TiPt12In3 (space group P4/mmm) by DFT (r2SCAN) => mean ε2 over 800–2500 nm (interband only, no Drude term) 37
Pt2Se3 (space group R-3m) by r2SCAN+rVV10 => rigidity modulus 34.5 GPa, tensile modulus 86.7 GPa, Poisson's coefficient ν 0.26, crystallographic density D<sub>x</sub> 10.3 g/cm^3, bulk modulus −V(∂P/∂V) 43.9 GPa, elastic anisotropy index Aᵁ 2.9
Pd3BiP (space group Pnma) by DFT (r2SCAN) => real part of the dielectric function at 633 nm -7.3, imaginary part of the dielectric function at 633 nm 20
Li8CoN3 (space group C2/m) by DFT (r2SCAN) => total magnetic moment per atom 0.00 μB per atom
IrMgBaSi (space group P4/nmm, #129) by DFT (r2SCAN) => cell volume per atom 27.5 Å³ per atom
FeRbSeS (space group Immm, #71) by r2SCAN+rVV10 => conduction-band density-of-states effective mass 11 m_e, effective conduction band density of states (300 K) 9.6e+20 cm^-3, ΔE to next CB (same spin) 0.00 eV, hole mass 1.2 m_e, hole density-of-states effective mass 2.6 m_e, effective density of states for holes at T = 300 K 1e+20 cm^-3
Y2PS (space group P4/mmm) by DFT (r2SCAN) => density of electronic states at ε<sub>F</sub> 0.29 per eV per atom
Cu<sub>7</sub>Pt<sub>4</sub>Rh (space group P-3m1, #164) by DFT (r2SCAN) => average spin moment m<sub>s</sub> per Rh site including the moments it induces 0.54 μB
Mn<sub>2</sub>Sc<sub>6</sub>Sb (space group Immm, #71) by DFT (r2SCAN) => D(E<sub>F</sub>) with spin-orbit interaction 0.61 per eV per atom
CuIrMg (space group Imma, #74) by DFT (r2SCAN) => average atomic basin volume of magnesium from Bader analysis 5.9 Å^3, average atomic basin volume of iridium from Bader analysis 25.2 Å^3, average atomic basin volume of copper from Bader analysis 14.0 Å^3
Co5AlO8 (space group R-3m) by r2SCAN+U => Al-site V<sub>zz</sub> -0.95 ×10²¹ V/m², EFG asymmetry (Al) 0.00, magnitude of the Al quadrupole coupling constant 3.37 MHz, highest Al NQR frequency 1.01 MHz
PtMnLi<sub>3</sub>O<sub>6</sub> (space group C2, #5) by hybrid DFT (HSE06) => calculated bandgap 0.61 eV